Calculated properties

We ran r2SCAN on a neutral V_Si center (site 1 of 3) in ordered Ge₀.₇Si₀.₃ [R3m] (Ge-rich limit, 30-atom supercell) (remark: doubtful: it includes the strain energy of another functional's geometry) and found that its defect formation energy is 3.34 eV.

We ran PBE+D3(BJ) on a neutral Biᵢ center in BiTeCl [P6₃mc] (-1% biaxial strain in the (0001) plane of the ordered structure, 24-atom supercell, referenced to the pure elements) and found that its defect formation energy is 1.92 eV.